{"formula": "θ-Al2O3 (100) surface", "case": "5.8 Å thick film", "xc": "WC", "remark": "doubtful: it includes the strain energy of another functional's geometry", "surface energy per unit area [J/m^2]": 0.97, "measured": "Al2O3 (phase not stated): mean surface energy = 0.905 J/m² (face)"}
{"formula": "wurtzite MgTe (10-10) surface", "case": "12.0 Å thick film", "xc": "WC", "electron affinity [eV]": 3.45}
{"formula": "zinc-blende SiGe", "sg": "F-43m", "case": "(110) surface, 9.9 Å film, hydrogen-capped", "xc": "revTPSS", "electron affinity [eV]": 3.53}
{"formula": "ZrTiS2Se2", "sg": "P-3m1", "case": "neutral Se vacancy, 24-atom cell, from the pure elements", "xc": "PBE+D3(BJ)", "E_form [eV]": 2.84}
{"formula": "InAlAsSb", "sg": "#156", "xc": "DFT (LDA)", "remark": "doubtful", "DOS near EF (about ±0.2 eV) [states/eV per atom]": 0.043}
{"formula": "SnGe3Si2N8", "sg": "Pm", "case": "neutral N vacancy (site 4 of 8), 28-atom cell", "xc": "DFT-r2SCAN", "remark": "doubtful", "net spin magnetic moment per cell [μ_B]": 0.500, "max. atomic spin moment ms [μ_B]": 0.112}
{"formula": "rutile (TiO2)", "case": "(001) slab, 4.5 Å thick film", "xc": "SevenNet-l3i5+D3(BJ) (machine-learned potential)", "surface energy per unit area [J/m^2]": 2.19, "measured": "TiO2 (rutile, P42/mnm): mean surface energy = 2.2 J/m² (anhydrous surface)"}
{"formula": "Sn2AsBr", "sg": "#31", "case": "nanosheet, 1L nanosheet", "xc": "rev-vdW-DF2", "formation enthalpy [eV per atom]": -0.37}